DFT results

formula, case, theory, remark, result
intermediate of the gas-phase ligand exchange V(N(CH3)2)4 + AlH3 → VH(N(CH3)2)3 + AlH2(N(CH3)2), "doublet, old and new bonds simultaneously present", PBE0-D3(BJ)//ωB97X-D3(BJ), not checked against measurements, enthalpy at 298 K relative to the separated reactants -142.0 kJ/mol
perovskite CaTiO₃ supercell of 8 formula units with 1 Ca replaced by La and another 1 by Li, "lowest-energy configuration found, zero stress, space group Pm", r²SCAN+rVV10, not checked against measurements, mean bond length of Ti 1.945 Å; shortest bond of Ti 1.842 Å; effective coordination number of Ti 5.8; largest displacement of Ti from its ideal site 0.17 Å; largest displacement of O from its ideal site 0.54 Å